DFT results

We ran r2SCAN meta-GGA on an In atom (bonded to 5 O; 3.03 Å from the defect) at interstitial H (charge -1; as a hydroxyl; nearest metals In at 2.5 Å, In at 2.6 Å, Ga at 2.6 Å, In at 2.6 Å and In at 2.8 Å) in amorphous In-Ga-Zn-O (In:Ga:Zn = 3:2:1) (remark: not checked against measurements; a learned potential made the glass; it may ionize in a larger cell; metals trap two of the electrons, and in HSE06 such forms are almost never as stable as charge +1; without the cell's charged background, about 0.2 eV higher per unit of positive charge; with the core hole its sign may differ) and found that its In 1s XPS binding energy shift (initial-state approximation) referenced to the mean of all In sites in the defect-free film is 0.01 eV and its initial-state ΔBE(In 1s) vs. the same atom without the defect is 0.06 eV.

We ran r2SCAN meta-GGA on an In atom (neighbours O at 2.09, 2.11, 2.11, 2.16 and 2.36 Å; H at 1.98 Å; nearest metal Zn at 3.31 Å; 1.95 Å from the defect) at an O vacancy holding one H (charge +1; as H on metal; the missing O was bonded to 3 In and 1 Zn; nearest metals In at 1.9 Å, In at 2.3 Å, In at 2.3 Å, Zn at 2.7 Å and In at 3.3 Å) in amorphous indium-zinc oxide (2:1 In:Zn) (remark: not checked against measurements; a learned potential made the glass; without the cell's charged background, about 0.2 eV higher per unit of positive charge; with the core hole its sign may differ) and found that its In 1s XPS binding energy shift (initial-state approximation) referenced to the mean of all In sites in the defect-free film is -0.27 eV and its initial-state ΔBE(In 1s) vs. the same atom without the defect is 0.30 eV.